Simulation summary

r2SCAN on r2SCAN+rVV10 geometries run on phosphosilicate glass with one P to eight Si (modelled as Si32P4O74), one HCl molecule (remark: not checked against measurements; the glass is a bond-switching model; for the intact gas, which may also react with the glass) finished: solution energy at the most stable site (relative to the free gas, negative if bound, median of 5 cells) = -0.20 eV
r2SCAN+rVV10 run on one Mg atom on a free-standing pristine SnS2 monolayer with the octahedral 1T structure, at the transition state for passing through (remark: the spin state depends on the k-mesh) finished: Hirshfeld moment on Mg = 0.00 μ_B, total magnetic moment = 0 μ_B
scalar-relativistic r2SCAN run on Cr–Sr pair (neutral atoms, isolated), lowest electronic state found finished: HOMO eigenvalue at an interatomic distance of 2 Å = -2.69 eV, HOMO eigenvalue at an interatomic distance of 2.2 Å = -2.39 eV, HOMO eigenvalue at an interatomic distance of 2.4 Å = -3.15 eV, HOMO eigenvalue at an interatomic distance of 2.6 Å = -3.17 eV, HOMO eigenvalue at an interatomic distance of 2.8 Å = -3.21 eV
PBEsol on r2SCAN geometries run on Ag [Fm-3m], Cr substituting for Ag at the (111) coherent twin boundary (remark: not checked against measurements) finished: E_seg at the site nearest the fault plane, negative for binding = 0.011 eV, ΔE_seg (most favorable site near the fault, negative = segregation favored) = 0.004 eV